Calculations on CHf2N3Zr2 (Cmmm, orthorhombic) with WC (remark: doubtful: it includes the strain energy of another functional's geometry) yield an excess enthalpy over a mechanical mixture of Cmmm Hf4CN3 and Cmmm Zr4CN3 of -5.589 meV per atom.